Computed values

Within r2SCAN, Ta_Si in beta-Si3N4 (net spin 0 μB at charge -1 and 1 μB at charge -2) (remark: the spin is unsure; this method missed its lab check) is found to have an ε(-/2-) − E_v of 4.48 eV and an E_c − ε(-/2-) of 0.51 eV.
S_O in tetragonal ZrO2 was studied in DD-RSH-CAM (remark: an unsure finite-size correction), where its ε(6+/2+) − E_v equals 3.16 eV and its E_c − ε(6+/2+) equals 3.51 eV.
Within r2SCAN+rVV10 on r2SCAN geometries, an extra Ru atom in amorphous ZrO2 (mean over cells' lowest sites) (remark: not checked against measurements; a learned potential made the glass) is found to have an ε(4+/3+) − E_v of 1.34 eV, an ε(3+/2+) − E_v of 1.85 eV, an ε(2+/+) − E_v of 2.62 eV, an ε(+/0) − E_v of 2.84 eV and an ε(0/-) − E_v of 3.52 eV.
Ni_Sr in cubic SrTiO3 [Pm-3m, No. 221] was studied in DD-RSH-CAM (remark: less sure for a partly filled d or f shell; a charge may not be stable; this method missed its lab check), where its ε(0/2-) − E_v equals 4.25 eV and its E_c − ε(0/2-) equals 0.02 eV.